First-principles data

DFT (r2SCAN) run on tetragonal Au4Cd3Zn in #123 finished: heat of formation = -0.21 eV/atom
r2SCAN+U run on orthorhombic cuprous oxide (Cu2O) in #64 finished: heat of formation = -0.52 eV/atom [experimental value: Cu2O (cuprite, Pn-3m): formation enthalpy -168.6 kJ/mol (298 K)]
DFT (r2SCAN) run on hexagonal MgTi4GeN4 in #194 finished: heat of formation = -1.55 eV/atom
DFT (r2SCAN) run on Sc2Mg3Ga2B8 in P-3m1 finished: heat of formation = -0.32 eV/atom
DFT (r2SCAN) run on trigonal Mg3B4O in #156 finished: heat of formation = -0.80 eV/atom
DFT (r2SCAN) run on BiV3O9 in C2221 finished: heat of formation = -2.27 eV/atom
HSE06+D3 run on TlPb2BiSe4 in R-3m finished: heat of formation = -0.52 eV/atom
r2SCAN+rVV10 run on LuSe2S in Cmcm finished: heat of formation = -1.39 eV/atom
DFT (r2SCAN) run on hexagonal Ti6Si2B in #189 finished: heat of formation = -0.69 eV/atom
DFT (r2SCAN) run on tetragonal ScZrN2 in #141 finished: heat of formation = -2.10 eV/atom
DFT (r2SCAN) run on orthorhombic YSn in #63 finished: heat of formation = -0.85 eV/atom
HSE06+D3 run on Zn2Sn3Te5 in R3m finished: heat of formation = -0.36 eV/atom
DFT (r2SCAN) run on B2 TbAl finished: heat of formation = -0.45 eV/atom
r2SCANh run on orthorhombic Rb2LiTaO4 in #29 finished: heat of formation = -2.49 eV/atom
rev-vdW-DF2 run on Cs2InSbCl6 in Fm-3m finished: heat of formation = -1.52 eV/atom
r2SCAN+rVV10 run on cubic BaBi3 in #221 finished: heat of formation = -0.56 eV/atom